Simulation summary

Compound, System, Theory, Remark, Result
a Si vacancy near the interface of SiO2 on 4H-SiC(1-100), "0.2 Å into the 4H-SiC from interface 2, at a site bonded to 3 C + 1 O, Fermi level at the VBM of 4H-SiC, against Si", HISS, one site in one model; a broken-symmetry spin state; not checked against measurements, "ΔEf, charge state -1 10.92 eV"
Al(CH₃) on the θ-CuAl₂(101) surface terminated by Al and Cu, -, RPBE//rev-vdW-DF2, the same calculation in rev-vdW-DF2 missed its lab check, "formation energy relative to Al(s), CH₄(g) and H₂(g) 0.39 eV"
Rh(100) with adsorbed BHOC(CF₃)(CHC(CF₃)(O)), -, RPBE//rev-vdW-DF2, "the same calculation in rev-vdW-DF2 missed its lab check; some starts fell apart, so it may be short-lived", "formation energy with gas-phase BH₃, H₂O, CH₄, HF and H₂ molecules as reference 9.60 eV"
C2 on O/Ru(101̄5) at an O precoverage of 8.9 atoms/nm², 1.35 nm² cell, r2SCAN+rVV10//rev-vdW-DF2, "the same calculation in rev-vdW-DF2 missed its lab check on clean surfaces; the layer rearranges into a higher form than its reference, and a lower one may exist; the search may have missed a lower arrangement of the layer", "E_f (vs. CH₄(g), H₂(g)) 3.72 eV; change in adsorption energy relative to the clean surface (positive = weaker binding) 1.63 eV"
atomic Ni adsorbed on Al/Ni-terminated NiAl(110) precovered with 4.3 Al(CH3) per nm², 0.94 nm² cell, rev-vdW-DF2, this method missed its lab check on clean surfaces, ΔE_form vs. Ni(s) -0.52 eV; change in adsorption energy relative to the clean surface (positive = weaker binding) -1.48 eV
Hf(CH3O)(MeCp)2(NH2) adsorbed on Hf/N-terminated HfN(100), -, RPBE//rev-vdW-DF2, the same calculation in rev-vdW-DF2 missed its lab check, "reaction energy of formation from solid hafnium and the gases CH₄, H₂O, NH₃ and H₂ 12.30 eV"
CH₂CH₂C(O)CHCCCH adsorbate on Ir(100), -, rev-vdW-DF2, this method missed its lab check, "reaction energy to form it from the gases CH₄, H₂O and H₂ 6.23 eV"
substitutional Cl at the O site in a-InGaZnO with In:Ga:Zn = 5:1:6, "at an O site originally bonded to Zn at 1.94 Å, Zn at 1.97 Å, Zn at 2.03 Å, In at 2.10 Å, Fermi level at the conduction band minimum, against ½Cl2 and ½O2", hybrid DFT (HSE06), a learned potential made the glass; not checked against measurements; one site in one model; includes a lasting rearrangement of the glass, ΔEf (charge +1) 1.19 eV
an O vacancy near the interface of Si2N2O on Si(001), "1.8 Å into the amorphous Si2N2O from interface 2, at a site bonded to 2 Si, Fermi level at the VBM of Si, against O2 molecules", HISS, one site in one model; the defect moves or rebonds away from this site; its rebonding leaves an atom further out short of a bond; not checked against measurements, "ΔEf, charge state +1 4.39 eV"
Ge on Si's site near the interface of SiO2 on Si0.75Ge0.25(001) strained to Si, "2.2 Å into the amorphous SiO2 from interface 1, at a site bonded to 4 O, Fermi level at the VBM of Si0.75Ge0.25, against Ge and Si", HISS, one site in one model; not checked against measurements, "ΔEf, charge state 0 3.87 eV"
SiBrI₂ adsorbed on the Si-terminated Mo₅Si₃(110) surface, -, r2SCAN+rVV10//rev-vdW-DF2, the same calculation in rev-vdW-DF2 missed its lab check, "formation energy ΔEf with respect to gaseous HBr, SiH₄, HI and H₂ -3.80 eV"